TaC (tantalum carbide) (space group Fm-3m), Bi dissolved, rich limits set by the pure elements or spontaneous vacancies, ignoring other compounds by r2SCAN (remark: this method missed its lab check; may not be converged with the cell's size; this route is in doubt) => equilibrium activation energy of diffusion by C vacancies, from its most stable site (Ta-rich) 6.30 eV, equilibrium activation energy of diffusion by C vacancies, from its most stable site (C-rich) 8.19 eV
MoC (molybdenum monocarbide) (space group P-6m2), Rh dissolved, rich limits set by the pure elements or spontaneous vacancies, ignoring other compounds by optB86b-vdW on r²SCAN geometries (remark: the same calculation in r2SCAN missed its lab check; this route is in doubt) => equilibrium activation energy of diffusion by C vacancies, from its most stable site (Mo-rich) 7.60 eV, equilibrium activation energy of diffusion by C vacancies, from its most stable site (C-rich) 8.95 eV